DFT results

Mn6AgNi (P4/mmm)
functional: DFT-r2SCAN
remark: doubtful
magnetization M: 1.7 μ_B/atom

rhombohedral NiBr₃ (R-3)
functional: DFT-r2SCAN
magnetization M: 0.2 μ_B/atom

hexagonal MnK₆O₄ (P6₃mc)
functional: DFT-r2SCAN
magnetization M: 0.0 μ_B/atom

rutile VO₂
functional: DFT (LDA)
magnetization M: 0.3 μ_B/atom